Calculated properties

1. Al2Zn3Pt3 in Pm, Si-for-Al substitution (12-fold site), site fraction 1/8: r2SCAN meta-GGA substitution energy 1.13 eV
2. cuprous oxide in Pn-3m, F-for-O substitution, site fraction 1/8: DFT (PBE) (remark: doubtful) substitution energy 0.99 eV
3. ordered Ge0.75Si0.25 in Cm, Bi-for-Ge substitution (site 9 of 9), site fraction 1/27: PET-MAD-S 1.6 (machine-learned potential) substitution energy 1.24 eV
4. palladium ditelluride in Pa-3, Pt-for-Pd substitution, site fraction 1/8: SevenNet-l3i5 (machine-learned potential) substitution energy 0.03 eV
5. TiSiC2 in P3m1, P-for-C substitution (site 6 of 6), site fraction 1/24: DFT-LDA (remark: doubtful: it includes the strain energy of another functional's geometry) substitution energy 0.91 eV
6. Sn2CuAg5 in Pm, Au-for-Ag substitution (site 1 of 5), site fraction 1/20: DFT (PBE) (remark: doubtful: it includes the strain energy of another functional's geometry) substitution energy -0.15 eV
7. ordered Sb2Se0.5Te2.5 in P-1, Ge-for-Sb substitution (next to 2 Se and 4 Te), site fraction 1/12: DFT (PBEsol) (remark: doubtful) substitution energy 0.22 eV
8. NiCoGeSi3 in R3m, Mn-for-Ni substitution, site fraction 1/4: PET-OMat-S (machine-learned potential) substitution energy 0.78 eV
9. PbMg5 in P-62m, Sn-for-Mg substitution (next to 10 Mg and 2 Pb), site fraction 1/30: DFT (PBEsol) (remark: doubtful) substitution energy -0.30 eV
10. Zn2CdMgO4 in Amm2, Ag-for-Cd substitution, site fraction 1/4: r2SCAN meta-GGA substitution energy 2.69 eV
11. NbTaLi2O6 in R3, Ti-for-Ta substitution, site fraction 1/4: DFT (PBEsol) substitution energy 2.41 eV
12. SnTiS2Te2 in P3m1, Cl-for-S substitution (next to 3 Sn), site fraction 1/8: DFT-LDA (remark: doubtful: it includes the strain energy of another functional's geometry) substitution energy -0.69 eV
13. diamond cubic silicon, Ge at a substitutional site, site fraction 1/32: SevenNet-l3i5 (machine-learned potential) substitution energy 0.04 eV
14. Al3CuAg in P3m1, Li-for-Ag substitution, site fraction 1/6: PET-OMat-S (machine-learned potential) substitution energy -0.12 eV
15. Li3Mg3Ag2 in Amm2, Cd substituting for Li (site 1 of 2), 1 in 12: DFT (PBEsol) substitution energy -0.18 eV
16. AlGaAsSb in Pmm2, Zn-for-Ga substitution, site fraction 1/8: r2SCAN meta-GGA (remark: doubtful) substitution energy 0.55 eV
17. Al2SeS in P-6m2, C substituting for Al (next to 1 Al and 3 S), 1 in 16: DFT-LDA (remark: doubtful: it includes the strain energy of another functional's geometry) substitution energy 5.42 eV
18. ordered Mg0.5Hg0.5Se in P-4m2, S-for-Se substitution, site fraction 1/16: DFT (PBE) substitution energy -0.07 eV
19. Ni3CoSi8 in Cmmm, Ag-for-Ni substitution (site 1 of 2), site fraction 1/6: r2SCAN meta-GGA substitution energy 3.97 eV
20. boron nitride in Fmm2, O-for-N substitution, (010)-oriented, in-plane biaxial strain of +0.75%, 1 of 12 sites doped: r2SCAN meta-GGA (remark: doubtful: it includes the strain energy of another functional's geometry) substitution energy 1.54 eV
21. Mo2WNbS8 in P1, Bi-for-S substitution (site 6 of 8), site fraction 1/16: PET-MAD-S 1.6 (machine-learned potential) (remark: doubtful: it includes the strain energy of another functional's geometry) substitution energy 2.13 eV
22. TiSiO4 in C2, Zr substituting for Ti, 1 in 6: optB88-vdW (remark: doubtful: it includes the strain energy of another functional's geometry) substitution energy -0.39 eV
23. SnCs2BrI5 in I4mm, Sb-for-Sn substitution, site fraction 1/4: MACE-MPA-0+D3(BJ) (machine-learned potential) substitution energy 0.64 eV
24. IGZO in R3m, Al-for-Ga substitution, site fraction 1/4: AM05 (remark: doubtful: it includes the strain energy of another functional's geometry) substitution energy -2.61 eV
25. ordered Ge1.5Si1.5N4 in R-3m, Ga-for-Ge substitution, site fraction 1/6: PET-OMat-S (machine-learned potential) substitution energy 0.86 eV
26. NiPS in P213, Br substituting for S, 1 in 8: TPSS (remark: doubtful: it includes the strain energy of another functional's geometry) substitution energy 1.35 eV
27. SnTiTe4 in P3m1, In-for-Sn substitution, site fraction 1/4: rev-vdW-DF2 (remark: doubtful: it includes the strain energy of another functional's geometry) substitution energy -0.24 eV
28. In2PSb in P3m1, Ge substituting for Sb, under +0.5% of biaxial strain in the (0001) plane, 1 in 9: PET-OMat-S (machine-learned potential) substitution energy 0.40 eV
29. lithium gallium selenide in Pna21, Sb-for-Se substitution (site 1 of 2), site fraction 1/16: PET-OMat-S (machine-learned potential) substitution energy 2.33 eV
30. NbWSTe3 in P3m1, Sb substituting for Te (site 3 of 3), 1 in 12: r2SCAN+rVV10 substitution energy 0.83 eV
31. SiC in R-3m, As substituting for Si, 1 in 14: DFT (PBE) substitution energy 1.86 eV
32. ordered W0.5Mo0.5O3 in Pm, Ta-for-W substitution, site fraction 1/4: optB88-vdW (remark: doubtful: it includes the strain energy of another functional's geometry) substitution energy -0.34 eV